DFT results

Task: estimate the r²SCAN+rVV10 result for the SrNi₂Si(100) surface in No. 59 (film 4.0 angstroms in thickness).
Answer: density of states within about 0.2 eV of the Fermi level 0.423 states/eV per atom

Q: What does r²SCAN+rVV10 give for the (11-20) surface of Sr2P in R-3m (11.1 Å film)?
A: The density of states within about 0.2 eV of the Fermi level is 0.333 states/eV per atom.

Q: What does r2SCAN give for the V₃Cr₂(001) surface in No. 139 (film 21.8 angstroms in thickness)?
A: The density of states within about 0.2 eV of the Fermi level is 1.016 states/eV per atom.

Task: estimate the PBEsol result for the (010) surface of WCo5Pt6 in Cmmm (17.0 Å film).
Answer: density of states within about 0.2 eV of the Fermi level 1.151 states/eV per atom, spin polarisation near the Fermi level -61.32 % and largest spin moment on one atom 1.896 μB

Task: estimate the r2SCAN result for the Nb₆WPd(100) surface in No. 139 (film 6.9 angstroms in thickness).
Answer: density of states within about 0.2 eV of the Fermi level 1.227 states/eV per atom

Task: estimate the r2SCAN result for a (100) film of Ti2Pt2In (about 7 Å thick (on the ordered crystal's own axes), with Cu for the outermost Pt).
Answer: density of states within about 0.2 eV of the Fermi level 0.821 states/eV per atom, spin polarisation near the Fermi level 1.42 % and largest spin moment on one atom 0.675 μB

Q: What does PBEsol give for the ScZrSe(100) surface in No. 129 (film 11.3 angstroms in thickness)?
A: The density of states within about 0.2 eV of the Fermi level is 0.855 states/eV per atom.

Task: estimate the r2SCAN result for the FeCo₃Pd₂(101̄0) surface in No. 164 (film 6.8 angstroms in thickness).
Answer: density of states within about 0.2 eV of the Fermi level 0.709 states/eV per atom, spin polarisation near the Fermi level -65.02 % and largest spin moment on one atom 3.013 μB

Task: estimate the TM result for the Ni₂ZrGe₂(100) surface in No. 129 (film 3.8 angstroms in thickness).
Answer: density of states within about 0.2 eV of the Fermi level 0.896 states/eV per atom

Task: estimate the PBEsol result for the (110) surface of Ti5MnRh4 in P4/mmm (4.2 Å film) (remark: doubtful).
Answer: density of states within about 0.2 eV of the Fermi level 1.021 states/eV per atom

Task: estimate the PBEsol result for the Mg₂Ir₂Si(100) surface in No. 127 (film 6.1 angstroms in thickness).
Answer: density of states within about 0.2 eV of the Fermi level 0.574 states/eV per atom

Q: What does PBEsol give for the LaRhGe(110) surface in No. 109 (film 4.6 angstroms in thickness)?
A: The density of states within about 0.2 eV of the Fermi level is 0.905 states/eV per atom.

Task: estimate the optPBE-vdW result for Mn4GaAl5 in C2/m.
Answer: density of states within about 0.2 eV of the Fermi level 0.586 states/eV per atom, spin polarisation near the Fermi level -26.98 % and largest spin moment on one atom 2.337 μB

Q: What does HSE06 give for the Rh₄Ni(101) surface in No. 87 (film 9.4 angstroms in thickness)?
A: The density of states within about 0.2 eV of the Fermi level is 0.908 states/eV per atom.

Q: What does r2SCAN give for a (100)-oriented slab of Sc₂ZrIn (approximately 13 Å in thickness, {110}-oriented in the parent tetragonal frame, lithium in place of the outermost scandium)?
A: The density of states within about 0.2 eV of the Fermi level is 1.369 states/eV per atom.

Q: What does BEEF-vdW give for the (110) surface of TiNbCN in I41md (7.7 Å film)?
A: The density of states within about 0.2 eV of the Fermi level is 0.481 states/eV per atom.